Simulation summary

Crystal  Space group  Functional  Highest zone-centre vibration of the computed cell [cm⁻¹]
Ca₂SeF₂  I4/mmm, tetragonal  r2SCAN  397.9